- cubic BN, Be–Mg defect pair (Be_B–Mg_B), charge -1, spin 1/2, about Cs symmetry, nucleus: N with 3 B at 1.53 to 1.54 Å and 1 Be at 1.67 Å, 2.42 Å from the atom with the most spin: r2SCAN on HSE06 geometries (remark: in a test radical the isotropic part was over 25% off the all-electron value) isotropic part of the nitrogen-14 hyperfine tensor 13.9 MHz, dipolar hyperfine coupling T of ¹⁴N (A∥ = A_iso + 2T) 7.59 MHz
- AlN, Ge–Zn defect pair (Ge_Al–Zn_Al), charge +1, spin 1/2, about C1 symmetry, nucleus: N with 3 Al at 1.90 Å and 1 Zn at 2.22 Å, with the most spin: DD-PBE0 on HSE06 geometries isotropic part of the nitrogen-14 hyperfine tensor 16.9 MHz, dipolar hyperfine coupling T of ¹⁴N (A∥ = A_iso + 2T) 29.2 MHz, e²Qq/h (¹⁴N) 5.34 MHz, Voronoi spin population of the atom 0.609 electrons
- GaN, Mn–vacancy defect pair (Mn_Ga–V_Ga), charge -2, spin 3/2, about Cs symmetry, nucleus: N with 1 Mn at 1.72 Å and 2 Ga at 1.94 Å, 1.72 Å from the atom with the most spin: r2SCAN on HSE06 geometries (remark: may be spin-contaminated; in a test radical the isotropic part was over 25% off the all-electron value) isotropic part of the nitrogen-14 hyperfine tensor -7.56 MHz, dipolar hyperfine coupling T of ¹⁴N (A∥ = A_iso + 2T) -2.68 MHz